PET-MAD-S 1.6 (machine-learned potential) gives hexagonal ZrMoN2 [P-6m2] an E_form of -1.07 eV per atom.
PET-OMAD-S (machine-learned potential) predicts that BaLaAl2Si2 [P6/mmm] (2 + 2 superlattice) has a volume of 25.0 Å³/atom.
GGA-PBEsol gives HfTiWMoSi4 [Pm] (2 + 2 superlattice) a ρ of 8.515 g/cm3, a mean nearest-neighbor separation of 2.602 angstrom, a unit-cell edge length a of 4.820 angstrom, a unit-cell edge length b of 3.101 angstrom, a cell parameter along the c axis of 16.14 angstrom and an angle between the a and c axes of the conventional cell of 90.01 °.
GGA-PBE predicts that BaSrPt2AsP [P3m1] (1 + 1 superlattice) (remark: doubtful: it includes the strain energy of another functional's geometry) has an E_form of -0.99 eV per atom.